At the GLLB-SC level, Tl₆NbAsSe₈ (P4̄3m) shows a hole eff. mass (directional harmonic avg.) of 1.198 m₀. According to WC, monoclinic hafnium oxide (-4.5% equibiaxial strain in (010)) has a hole eff. mass (directional harmonic avg.) of 1.013 m₀. At the GFN1-xTB (tight binding) level, Mo4SSe6Te (Pm) (remark: doubtful: it relaxed to a cell whose proportions differ from the given one's by over 8%) shows a hole eff. mass (directional harmonic avg.) of 1.103 m₀, a Hill shear modulus of 24.40 GPa, a modulus of elasticity (Hill average) of 62.88 GPa and a Poisson's ratio (Voigt–Reuss–Hill average) of 0.288. According to DFT (PBEsol), InGa3Al2P6 (Pm) has a hole eff. mass (directional harmonic avg.) of 0.262 m₀.